First-principles data

## Hf2Ta3NbN6 (#187), neutral Nb on the Hf site, 48-atom host supercell, chemical potentials taken from the elemental phases
PBEsol results
formation energy: 0.93 eV

## rocksalt niobium carbide, (001) face, t_film = 9.0 Å
MACE-MPA-0 (machine-learned potential) results
surface energy γ: 1.58 J m⁻²
observed: NbC (Fm-3m): mean surface energy 2.35 J/m²

## BaSrTi2O6 (Fm-3m)
PBEsol results
atomic volume: 12.2 Å^3/atom

## HfZr2N3 (#71), (001) face, t_film = 14.6 Å
PBE results
density of states within about 0.2 eV of the Fermi energy: 0.402 states/eV per atom

## GeSi3O8 (#5), neutral Si vacancy (site 1 of 2), periodic cell with 24 atoms
PBE results
net magnetic moment of the simulation cell (spin only): 4 Bohr magnetons
maximum local spin moment: 0.560 Bohr magnetons

## titanium pyrophosphate (#4)
r2SCAN results
atomic volume: 13.1 Å^3/atom

## InGaAlN3 (#156), Hg dopant on an In site (site 1 of 2), substituted fraction x = 1/6
PBEsol results
substitution energy: 2.90 eV

## WMoSe4 (P-3m1), neutral Se-on-W antisite, 36-atom cell
PBE results
calculated electronic gap between occupied and empty levels: 0.000 eV

## HfZrSnGeO8 (#47)
MACE-MPA-0 (machine-learned potential) results
speed of sound (shear waves, polycrystal): 3.645 km/s
Debye temperature Θ_D from the average sound velocity: 526.8 K

## K4ZnP2 (R-3m), (11-20) surface, 8.5 Å film
LAK results
E_vac − E_VBM: 2.91 eV

## Mg2SnSiN4 (#82)
PBEsol results
average electronic part of the relative permittivity: 5.285

## Bi5SbSeTe8, neutral Se on the Te site (site 3 of 8) in a sheet, 30-atom host supercell, chemical potentials taken from the elemental phases
PBE+D3(BJ) results
remark: doubtful: it includes the strain energy of another functional's geometry
formation energy: -0.37 eV

## boron nitride, O dopant on a N site in a sheet, substituted fraction x = 1/16
r2SCAN+D3(BJ) results
workfunction: 1.05 eV

## GaAl5As6 (Pmm2)
LDA results
remark: doubtful: it includes the strain energy of another functional's geometry
formation energy per atom: -0.43 eV atom⁻¹

## AgBiCrMoO8 (I-4)
r2SCAN results
remark: doubtful: it includes the strain energy of another functional's geometry
ΔE_mix vs. I-4 AgBiCr2O8 and I-4 AgBiMo2O8: -3.282 meV atom⁻¹

## Ti2VCN2 (#71), (010) face, t_film = 8.3 Å
PBEsol results
nearest-neighbor distance averaged over all atoms: 1.997 angstrom
film thickness (nucleus to nucleus): 6.386 angstrom
shortest interatomic distance: 1.886 angstrom

## Hf4C3N (#166)
r2SCAN results
density of states within about 0.2 eV of the Fermi energy: 0.141 states/eV per atom

## ScGe2NbTe8 (#8)
PET-OMAD-S (machine-learned potential) results
G_VRH: 17.39 GPa
Young's modulus (Voigt–Reuss–Hill average): 43.56 GPa
ν_VRH: 0.252
aggregate compressional wave velocity V_P: 2.832 km/s
speed of sound (shear waves, polycrystal): 1.630 km/s
Debye temperature Θ_D from the average sound velocity: 178.4 K

## Ga2SeS, nanosheet
PBE results
electron affinity (EA): 3.98 eV

## TaVNb2S8, nanosheet
PBE results
nearest-neighbor distance averaged over all atoms: 2.439 angstrom
thickness between the outermost atoms: 3.089 angstrom
unit-cell edge length a: 6.735 angstrom
cell length b: 11.68 angstrom
mean Ta–neighbor distance (6 nearest neighbors): 2.465 angstrom
mean V–neighbor distance (6 nearest neighbors): 2.418 angstrom

## Ru2PtAg (P3m1), Au substituting for Ru (site 5 of 6), 16.7% Au
rSCAN results
density of states within about 0.4 eV of the Fermi energy: 0.677 states/eV per atom

## Al3NPAs (P3m1), (11-20) surface, 7.3 Å film
HSEsol results
calculated energy gap: 2.05 eV

## 2H-aluminum phosphide, (11-20) face, t_film = 3.9 Å
PBEsol results
electron affinity (EA): 3.86 eV

## gallium phosphide
PBEsol results
calculated direct gap E_g,dir: 1.805 eV
observed: smallest direct gap 2.78 eV (zincblende, 300 K, at zone centre)

## NbMnP (#62), (010) face, t_film = 7.1 Å
r2SCAN results
calculated energy gap: 0.00 eV

## AlInN2 (P4/mmm), (110) surface, 4.4 Å film
revTPSS results
calculated direct gap E_g,dir: 1.594 eV
observed: Al0.5In0.5N (alloy, wurtzite, P63mc): optical gap 2.56 eV (film, sputtered on sapphire, degenerate n-type 10^20-10^21 cm-3, Burstein-Moss shifted)

## Fe3Ni2, thin (001)-oriented layer, thickness ≈ 13 Å, indexed as {100} in the underlying tetragonal cell, Pt substituted for the outermost Ni
PBE results
density of states within about 0.2 eV of the Fermi energy: 0.845 states/eV per atom
spin polarization near the Fermi level: -36.78 %
maximum local spin moment: 2.732 Bohr magnetons

## TiRuO4 (#65), (010) face, t_film = 9.9 Å
HSE06 results
calculated energy gap: 0.00 eV

## oP10-chromium tetraboride, (010) face, t_film = 5.4 Å
r2SCAN results
workfunction: 5.87 eV

## MgAl2 (#65)
PBE results
density of states within about 0.2 eV of the Fermi energy: 0.393 states/eV per atom

## ZrGeO4 (Cmmm), (010) surface, 13.4 Å film
PBE results
E_vac − E_VBM: 7.43 eV

## Sb4S3SeTe2 (#6), nanosheet, 2-layer-thick film
r2SCAN+D4 results
remark: doubtful
E_vac − E_VBM: 4.98 eV